| compound | symmetry | functional | result |
|---|---|---|---|
| MoNiGe | Pnma | DFT (r2SCAN) | avg. Bader vol. (Mo) 14.7 Å^3; avg. Bader vol. (Ni) 11.6 Å^3; avg. Bader vol. (Ge) 13.9 Å^3 |
| BaZnB2O5 | C2 | DFT (r2SCAN) | avg. Bader vol. (Ba) 23.8 Å^3; avg. Bader vol. (Zn) 11.6 Å^3; avg. Bader vol. (B) 1.7 Å^3; avg. Bader vol. (O) 15.9 Å^3 |
| Ti4Ta4Mo3 | C2/m | DFT (r2SCAN) | avg. Bader vol. (Ti) 11.7 Å^3; avg. Bader vol. (Ta) 19.7 Å^3; avg. Bader vol. (Mo) 20.1 Å^3 |
| C10H12ClNO3S | P-1 | r2SCAN+rVV10 | avg. Bader vol. (C) 10.0 Å^3; avg. Bader vol. (H) 6.1 Å^3; avg. Bader vol. (O) 17.9 Å^3; avg. Bader vol. (N) 13.2 Å^3; avg. Bader vol. (S) 5.7 Å^3; avg. Bader vol. (Cl) 29.9 Å^3 |
| BiMnO3 | P21/c | r2SCAN+U | avg. Bader vol. (Bi) 17.6 Å^3; avg. Bader vol. (Mn) 7.9 Å^3; avg. Bader vol. (O) 12.1 Å^3 |
| Ag3VO4 | Pmn21 | DFT (r2SCAN) | avg. Bader vol. (Ag) 19.3 Å^3; avg. Bader vol. (V) 7.5 Å^3; avg. Bader vol. (O) 13.6 Å^3 |
| Fr2LiTaTe4 | Fddd | r2SCAN+rVV10 | avg. Bader vol. (Fr) 46.9 Å^3; avg. Bader vol. (Li) 3.9 Å^3; avg. Bader vol. (Ta) 18.8 Å^3; avg. Bader vol. (Te) 54.6 Å^3 |
| K2CaHgSb2 | Ibam | r2SCAN+rVV10 | avg. Bader vol. (K) 24.9 Å^3; avg. Bader vol. (Ca) 15.9 Å^3; avg. Bader vol. (Hg) 29.8 Å^3; avg. Bader vol. (Sb) 55.7 Å^3 |
| Y2MgAu4In | P4/mmm | DFT (r2SCAN) | avg. Bader vol. (Y) 14.5 Å^3; avg. Bader vol. (Mg) 6.4 Å^3; avg. Bader vol. (Au) 27.7 Å^3; avg. Bader vol. (In) 19.9 Å^3 |
| Mg4In4Sn | I4/mmm | DFT (r2SCAN) | avg. Bader vol. (Mg) 9.1 Å^3; avg. Bader vol. (In) 34.0 Å^3; avg. Bader vol. (Sn) 39.6 Å^3 |
| Tutton's salt K2Fe(SO4)2·6H2O | - | r2SCAN+U | avg. Bader vol. (K) 20.9 Å^3; avg. Bader vol. (Fe) 9.9 Å^3; avg. Bader vol. (H) 1.7 Å^3; avg. Bader vol. (S) 3.6 Å^3; avg. Bader vol. (O) 17.6 Å^3 |
| Rb2KAs2Cl9 | P321 | r2SCAN+rVV10 | avg. Bader vol. (Rb) 27.6 Å^3; avg. Bader vol. (K) 23.5 Å^3; avg. Bader vol. (As) 13.7 Å^3; avg. Bader vol. (Cl) 30.8 Å^3 |
| Zr2Ni6Ga | P-3m1 | DFT (r2SCAN) | avg. Bader vol. (Zr) 13.4 Å^3; avg. Bader vol. (Ni) 13.3 Å^3; avg. Bader vol. (Ga) 13.2 Å^3 |
| Ca4NH5 | Immm | DFT (r2SCAN) | avg. Bader vol. (Ca) 14.0 Å^3; avg. Bader vol. (N) 20.1 Å^3; avg. Bader vol. (H) 14.8 Å^3 |
| CeCdV2O8 | I-4m2 | DFT (r2SCAN) | avg. Bader vol. (Ce) 14.9 Å^3; avg. Bader vol. (Cd) 13.6 Å^3; avg. Bader vol. (V) 7.5 Å^3; avg. Bader vol. (O) 14.8 Å^3 |
| YIr4Ga6 | P-6m2 | DFT (r2SCAN) | avg. Bader vol. (Y) 15.3 Å^3; avg. Bader vol. (Ir) 21.9 Å^3; avg. Bader vol. (Ga) 12.8 Å^3 |
| Hf3Co8Zn | R3m | DFT (r2SCAN) | avg. Bader vol. (Hf) 13.3 Å^3; avg. Bader vol. (Co) 13.1 Å^3; avg. Bader vol. (Zn) 13.4 Å^3 |
| Ti4InAlN2 | P-6m2 | DFT (r2SCAN) | avg. Bader vol. (Ti) 10.3 Å^3; avg. Bader vol. (In) 24.0 Å^3; avg. Bader vol. (Al) 21.4 Å^3; avg. Bader vol. (N) 11.5 Å^3 |
| Li4BeH6 | Cc | DFT (r2SCAN) | avg. Bader vol. (Li) 3.7 Å^3; avg. Bader vol. (Be) 2.1 Å^3; avg. Bader vol. (H) 13.8 Å^3 |
| Ca2RhCu3 | R-3m | DFT (r2SCAN) | avg. Bader vol. (Ca) 13.2 Å^3; avg. Bader vol. (Rh) 23.2 Å^3; avg. Bader vol. (Cu) 17.1 Å^3 |
| NpSn2S4 | Cmmm | r2SCAN+rVV10 | avg. Bader vol. (Np) 19.2 Å^3; avg. Bader vol. (Sn) 22.5 Å^3; avg. Bader vol. (S) 30.5 Å^3 |
| Ac3RuO8 | C2/m | DFT (r2SCAN) | avg. Bader vol. (Ac) 21.0 Å^3; avg. Bader vol. (Ru) 9.1 Å^3; avg. Bader vol. (O) 13.6 Å^3 |
| Nb2BSb | P63/mmc | DFT (r2SCAN) | avg. Bader vol. (Nb) 14.1 Å^3; avg. Bader vol. (B) 13.1 Å^3; avg. Bader vol. (Sb) 24.7 Å^3 |
| Ba4CuGa4 | P42/nmc | DFT (r2SCAN) | avg. Bader vol. (Ba) 33.8 Å^3; avg. Bader vol. (Cu) 19.8 Å^3; avg. Bader vol. (Ga) 33.3 Å^3 |
| MgGaSn4 | P21/c | DFT (r2SCAN) | avg. Bader vol. (Mg) 8.0 Å^3; avg. Bader vol. (Ga) 22.8 Å^3; avg. Bader vol. (Sn) 30.2 Å^3 |
| NbFeB2 | Pnma | DFT (r2SCAN) | avg. Bader vol. (Nb) 11.8 Å^3; avg. Bader vol. (Fe) 10.0 Å^3; avg. Bader vol. (B) 8.7 Å^3 |
| Ti2Ir5ZnB2 | P4/mbm | DFT (r2SCAN) | avg. Bader vol. (Ti) 9.2 Å^3; avg. Bader vol. (Ir) 17.4 Å^3; avg. Bader vol. (Zn) 9.7 Å^3; avg. Bader vol. (B) 6.0 Å^3 |
| CaBi2F12 | P-1 | r2SCAN+rVV10 | avg. Bader vol. (Ca) 11.9 Å^3; avg. Bader vol. (Bi) 11.7 Å^3; avg. Bader vol. (F) 15.4 Å^3 |
| Ag3Zn7 | C2/m | DFT (r2SCAN) | avg. Bader vol. (Ag) 17.6 Å^3; avg. Bader vol. (Zn) 13.8 Å^3 |
| Y2Ag3Zn | Fmmm | DFT (r2SCAN) | avg. Bader vol. (Y) 16.7 Å^3; avg. Bader vol. (Ag) 25.0 Å^3; avg. Bader vol. (Zn) 20.1 Å^3 |
| Sc6ZnP2S3 | C2/m | DFT (r2SCAN) | avg. Bader vol. (Sc) 10.9 Å^3; avg. Bader vol. (Zn) 26.4 Å^3; avg. Bader vol. (P) 27.0 Å^3; avg. Bader vol. (S) 25.2 Å^3 |
| Ca8AlSn2 | Immm | DFT (r2SCAN) | avg. Bader vol. (Ca) 18.9 Å^3; avg. Bader vol. (Al) 69.7 Å^3; avg. Bader vol. (Sn) 64.1 Å^3 |